DFT results

CCSD(T)//ωB97X-D3(BJ) run on gaseous SiH3F, name: fluorosilane (remark: not checked against measurements) finished: adiabatic ionisation potential (AIP) for forming the cation as weakly bound fragments = 11.22 eV
ωB97M-V//ωB97X-D3(BJ) run on gaseous GaCl2(NMe2), name: dichloro(dimethylamido)gallium (remark: not checked against measurements) finished: adiabatic ionization potential = 8.36 eV, adiabatic electron affinity (AEA) = 1.19 eV, vertical detachment energy (VDE) of the anion = 2.36 eV
B2GP-PLYP-D3(BJ)//ωB97X-D3(BJ) run on gaseous P(iPr)Cl2, name: dichloro(isopropyl)phosphine (remark: not checked against measurements) finished: adiabatic ionization potential = 8.70 eV, adiabatic electron affinity (AEA) = 0.96 eV, vertical detachment energy (VDE) of the anion = 3.07 eV
ωB97M-V//ωB97X-D3(BJ) run on gaseous PhPO3H2, name: phenylphosphonic acid (remark: not checked against measurements) finished: adiabatic ionization potential = 9.20 eV
PBE0-D3(BJ)//ωB97X-D3(BJ) run on gaseous Al(CH2SiMe3)Cl2, name: dichloro(trimethylsilylmethyl)aluminium (remark: not checked against measurements) finished: adiabatic ionization energy (rearranged cation) = 8.82 eV, adiabatic electron affinity (AEA) = 0.97 eV, vertical detachment energy (VDE) of the anion = 2.05 eV
ωB97M-V//ωB97X-D3(BJ) run on gaseous C4H2F3 (SMILES F[C]1C=CC1(F)F) (remark: not checked against measurements) finished: adiabatic ionization potential = 7.83 eV
ωB97M-V//ωB97X-D3(BJ) run on gaseous CF2CFCF2, name: pentafluoroallyl radical finished: adiabatic ionization potential = 7.74 eV, adiabatic electron affinity (AEA) = 1.43 eV
ωB97M-V//ωB97X-D3(BJ) run on gaseous H3PO4, name: phosphoric acid (remark: not checked against measurements) finished: adiabatic ionization potential = 10.46 eV